monoclinic Ca$_{3}$Au$_{2}$Sn$_{2}$ (C2/m) / r²SCAN / stiffness matrix element C$_{44}$ 32.8 GPa / stiffness matrix element C$_{55}$ 29.6 GPa / stiffness matrix element C$_{66}$ 19.1 GPa / stiffness matrix element C$_{15}$ 7.1 GPa / stiffness matrix element C$_{25}$ 9.2 GPa / stiffness matrix element C$_{35}$ 10.5 GPa
tetragonal CoRhPt$_{6}$ (P4/mmm) / r²SCAN (remark: metallic, and in good metals electrons carry most of the heat) / Pugh's ductility index (B/G) 2.56 / speed of longitudinal sound waves 4.47 km/s / shear-wave speed c$_{s}$ 2.26 km/s / average acoustic velocity 2.54 km/s / Debye characteristic temperature 308 K / minimum lattice contribution to the thermal conductivity 0.83 W/m-K
monoclinic PaTe$_{2}$Cl$_{2}$ (C2/m) / r2SCAN+rVV10 / g(E$_{F}$) 0.41 per eV per atom
triclinic CuC$_{3}$H$_{6}$S$_{3}$I (P-1) / r2SCAN+rVV10 / number of 5p electrons per iodine atom in filled states 5.5 / band center ε_5p − E$_{VBM}$ of occupied I states -2.84 eV
C7H9CoNO7 (P-1) / HSE / maximum absolute local magnetic moment on Co (atomic-sphere integration) 2.62 μB
monoclinic PbLa$_{2}$Br$_{8}$ (C2/m) / r2SCAN+rVV10 / calculated energy gap 3.13 eV
YGeTe4 (Cmc21) / r2SCAN+rVV10 / EFG V$_{zz}$ (Y) -1.64 ×10²¹ V/m² / η of the EFG at Y 0.10 / EFG V$_{zz}$ (Ge) -6.34 ×10²¹ V/m² / η of the EFG at Ge 0.26 / magnitude of the Ge quadrupole coupling constant 30.0 MHz / highest nuclear quadrupole resonance frequency of germanium 4.98 MHz
Y2Cu7Zn3 (P2/m) / r²SCAN / absorption cross section per unit volume of a small sphere in water from 400 to 700 nm 31 μm²/μm³ / absorption cross section per unit volume of a small sphere in water from 700 to 1350 nm 2.9 μm²/μm³